First-principles data

orthorhombic palladium tetrafluoride (110) on rhombohedral chromium tribromide (0001) / r²SCAN+rVV10 with HSE06 band edges / valence band discontinuity ΔE_v (positive if higher in the film) -1.13 eV / conduction band discontinuity ΔE_c (positive if higher in the film) -1.18 eV
Fdd2 Ag2O3(010) on Fm-3m K2Pt(111) / r²SCAN+rVV10 with HSE06 band edges / valence band discontinuity ΔE_v (positive if higher in the film) -1.04 eV / conduction band discontinuity ΔE_c (positive if higher in the film) -1.16 eV
trigonal selenium(10-10) on cubic carbon(111) / r²SCAN+rVV10 with HSE06 band edges / valence band discontinuity ΔE_v (positive if higher in the film) 0.80 eV / conduction band discontinuity ΔE_c (positive if higher in the film) -2.93 eV
cubic zinc telluride (111)B on trigonal CaCd2As2(0001) / r²SCAN+rVV10 with HSE06 band edges / valence band discontinuity ΔE_v (positive if higher in the film) -1.03 eV / conduction band discontinuity ΔE_c (positive if higher in the film) 0.10 eV